Task: estimate the r²SCAN result for Sr5Zr3F22 (P2_12_12).
Answer: mean Bader basin volume (Sr) 16.0 Å³, mean Bader basin volume (Zr) 9.4 Å³ and mean Bader basin volume (F) 13.5 Å³